Computed values

formula, symmetry, theory, remark, incompressibility [GPa], measured
AuPd2Hf2, No. 63, GGA-PBEsol, -, 167, -
ZnPt2TiLa, No. 119, MACE-MPA-0 (machine-learned potential), -, 107, -
NiRb2Br4Cl2, No. 139, GGA-PBEsol, -, 14, -
Cu2CaBaSi2, No. 164, AM05, -, 61, -
La5CS4, No. 87, GGA-PBEsol, -, 90, -
Hg3CdSe3Te, No. 160, PET-OMAD-S (machine-learned potential), -, 47, -
Bi4ScMg2Ba2, No. 12, GGA-PBEsol, -, 36, -
NiCdRb2F6, No. 225, r²SCAN, not the ground state, 76, -
Al3PtCa, No. 42, PET-OMAD-S (machine-learned potential), -, 78, -
hafnium disulfide (HfS2), No. 227, SG4, -, 45, HfS2 (P-3m1): bulk modulus = 31.9 GPa
Bi2ZrHf3As2, No. 156, GGA-PBEsol, -, 113, -
NiRh8, No. 139, GGA-PBEsol, -, 287, -